hydroxylated wurtzite ZnO(0001) with 5.6 bridging OH per nm², after replacing 1.8 OH per nm² by F, removal of one surface atom as ZnF2(g), 1.08 nm² cell by rev-vdW-DF2//r²SCAN+rVV10 (remark: not checked against measurements; an upper bound; the polar slab has an unscreened field) -> removal energy of the most easily removed site found, with surface species providing any ligands 3.95 eV